First-principles data

DFT (r2SCAN) run on TaScLa2O7 in Imma finished: r2SCAN band gap without spin-orbit coupling = 3.97 eV
r2SCAN+rVV10 run on PuTlSe2 in P6_3/mmc finished: volume = 29.9 Å³ per atom
DFT (r2SCAN) run on Sn2Ag2ScLa in P3m1 finished: Drude plasma energy ħΩ_p = 1.78 eV, rms band velocity at the Fermi level = 4.02 ×10⁵ m/s, interconnect figure of merit ρλ = 68.0 ×10⁻¹⁶ Ω m², lowest plasma frequency ωp = 1.19 eV, plasma frequency along the direction where it is highest = 2.01 eV, resistivity–mean free path product along the best axis = 55.4 ×10⁻¹⁶ Ω m²
r2SCAN+U run on CeCm3(PO4)4 in Cm finished: me* along b = 27 m0
DFT (r2SCAN) run on WInBiO6 in P-31c finished: per-atom electron population of the occupied In(5p) states = 0.7, band center ε_5p − E_VBM of occupied In states = -4.21 eV, per-atom electron population of the occupied W(5d) states = 3.0, band center ε_5d − E_VBM of occupied W states = -5.06 eV, per-atom electron population of the occupied O(2p) states = 4.9, band center ε_2p − E_VBM of occupied O states = -3.15 eV
DFT (r2SCAN) run on Al2Pt3Ti in P-3m1 finished: worst-axis ρ0λ = 19.8 ×10⁻¹⁶ Ω m²
r2SCAN+rVV10 run on V2PdSe2S4 in C2/m finished: Pd 4d projected DOS at the Fermi level (states/eV per Pd atom) = 0.15, V 3d projected DOS at the Fermi level (states/eV per V atom) = 0.44, Se 4p projected DOS at the Fermi level (states/eV per Se atom) = 0.13, S 3p projected DOS at the Fermi level (states/eV per S atom) = 0.088
DFT (r2SCAN) run on RhMgB in P6_222 finished: per-atom electron population of the occupied Rh(4d) states = 8.4, occupied Rh 4d band center relative to the Fermi level = -3.27 eV, per-atom electron population of the occupied B(2p) states = 2.7, occupied B 2p band center relative to the Fermi level = -4.42 eV
r2SCAN+U run on VAsO2 in C2/m finished: Drude plasma energy ħΩ_p = 5.78 eV, rms band velocity at the Fermi level = 8.11 ×10⁵ m/s, interconnect figure of merit ρλ = 15.5 ×10⁻¹⁶ Ω m², lowest plasma frequency ωp = 0.96 eV, plasma frequency along the direction where it is highest = 7.27 eV, resistivity–mean free path product along the best axis = 10.0 ×10⁻¹⁶ Ω m²
r2SCAN+rVV10 run on HgTmRbTe3 in Cmcm finished: electron effective mass mn* (density of states) = 0.41 m0, electron effective density of states (Nc) at 300 K = 6.7e+18 cm⁻³, energy distance from the lowest conduction band to the next = 0.44 eV, effective mass of holes = 0.41 m0, valence-band density-of-states effective mass = 0.64 m0, valence band effective density of states Nv at 300 K = 1.3e+19 cm⁻³
r2SCAN+rVV10 run on CCl3F in Pbca finished: ΔE_hull = 20 meV per atom, cohesive energy of the solid = 3.23 eV atom⁻¹, calculated density = 2.15 g/cm^3
r2SCAN+rVV10 run on PtCo2La6 in P-31m finished: ε1 at 633 nm = -3.4, ε″(633 nm) = 15
r2SCAN+rVV10 run on C20H20N2O6 in P-1 finished: shortest C–H distance = 1.08 Å, shortest H–O distance = 1.09 Å, shortest C–O distance = 1.22 Å, shortest C–N distance = 1.34 Å, shortest C–C distance = 1.39 Å
DFT (r2SCAN) run on Zn3Ni2Ca2 in C2/m (remark: metallic, and in good metals electrons carry most of the heat) finished: carrier thermal conductivity at 300 K according to the Wiedemann–Franz law = 41 W/m·K, ratio of bulk to shear moduli (K/G) = 2.06, compressional wave velocity = 4.57 km s⁻¹, vt = 2.48 km s⁻¹, Debye velocity = 2.77 km s⁻¹, Debye temperature (ΘD) = 315 K, κL,min = 0.77 W/m·K
r2SCAN+U run on lukechangite-(Ce) (Na3Ce2C4O12F) finished: shortest C–O distance = 1.28 Å, shortest Na–O distance = 2.36 Å, shortest Ce–F distance = 2.38 Å
DFT (r2SCAN) run on PaAgNa2S4 in P2/m finished: heat of formation = -1.39 eV atom⁻¹